the study of doping limits (r2SCAN, against HSE06's band edges) run on tetragonal ordered Cd0.8Zn0.2Te in #82 finished: p-type Fermi level limit above E_v = -0.30 eV, depth of the n-type pinning level below the bottom of the conduction band = -0.29 eV
the study of doping limits (r2SCAN+rVV10, against HSE06's band edges) run on orthorhombic CsCuSe4 in #19 finished: p-type Fermi level limit above E_v = -0.39 eV
the study of doping limits (r2SCAN, against HSE06's band edges) run on hexagonal InTa7O19 in #188 finished: p-type Fermi level limit above E_v = 1.83 eV
the study of doping limits (r2SCAN, against HSE06's band edges) run on hexagonal BaZnSiO4 (barium zinc orthosilicate) in #173 finished: p-type Fermi level limit above E_v = 1.87 eV